{"compound": "reaction CuCl* → Cu* + Cl* on Al-terminated θ-CuAl2(001) precovered with 21.9 Cu per nm²", "system": "in-plane cell area 1.46 nm²", "method": "harmonic transition-state theory on r2SCAN+rVV10//rev-vdW-DF2", "remark": "the same calculation in rev-vdW-DF2 missed its lab check on clean surfaces' barriers; the surface itself rearranges; the layer rearranges into a lower form than its reference; the layer has a lower arrangement that the search missed; the layer is metastable; no saddle was found on the path; may be too fast, as any rise to the separated fragments isn't counted; a reactant or product has no intact minimum", "log10 of the backward rate constant in s⁻¹ (300 °C, per site at unit coverages)": 13.1}
{"compound": "a-InGaZnO4 model prepared by cooling at 3 K/ps", "system": "O atom (bonded to 1 In, 2 Ga and 1 Zn; to 1 In, 1 Ga and 1 Zn without the defect; 3.43 Å from the defect) at an O vacancy (charge +2; the missing O was bonded to 3 In; nearest metals In at 2.2 Å, In at 2.3 Å, In at 2.4 Å, Zn at 2.8 Å and Ga at 3.4 Å)", "method": "r2SCAN meta-GGA", "remark": "not checked against measurements; a learned potential made the glass; includes a lasting rearrangement of the glass; without the cell's charged background, about 0.2 eV higher per unit of positive charge; with the core hole its sign may differ", "initial-state O 1s binding-energy shift (relative to its element's mean in the defect-free film) [eV]": -0.42, "initial-state O 1s binding-energy shift (relative to the same atom without the defect) [eV]": -0.07}
{"compound": "trisilylamine adsorbed on Si0.5Ge0.5(100)-(2×1), with one H on each dimer atom", "system": "molecular adsorption, coverage 0.82 nm⁻²", "method": "r2SCAN+rVV10", "remark": "one random arrangement of the alloy", "net Bader charge on the adsorbate [e]": -0.02, "vacuum level shift on adsorption [eV]": -0.01}
{"compound": "Al2O3/As-terminated In0.5Ga0.5As(001)", "system": "O atom (bonded to 4 Al at 1.88 to 2.15 Å; 1.8 Å into the amorphous Al2O3 from the interface) in a stack", "method": "r2SCAN ΔSCF on HSE06 geometries", "remark": "atoms' shifts narrowly missed their lab check; one small model of the interface; the alloy is an ordered stand-in", "core-level O 1s binding-energy shift (relative to the mean line inside the amorphous Al2O3) [eV]": -0.45}